Simulation summary

Crystal & System & Method & Remark & ΔEB(O 1s, initial state) with respect to the pristine-film O average [eV] & Initial-state O 1s core-level binding energy shift relative to the same atom in the defect-free structure [eV] \\
\hline
a-InGaZnO4 model prepared by cooling at 3 K/ps & O atom (bonded to 1 In and 2 Ga; 2.84 Å from the defect) at an O vacancy holding one H (charge -1; as H on metal; the missing O was bonded to 1 In, 1 Ga and 1 Zn; nearest metals In at 1.7 Å, Ga at 1.8 Å, Zn at 2.1 Å, Zn at 2.8 Å and Ga at 3.1 Å) & DFT (r2SCAN) & not checked against measurements; a learned potential made the glass; metals trap two of the electrons, and in HSE06 such forms are almost never as stable as charge +1; without the cell's charged background, about 0.2 eV higher per unit of positive charge; with the core hole its sign may differ & 0.11 & -0.15 \\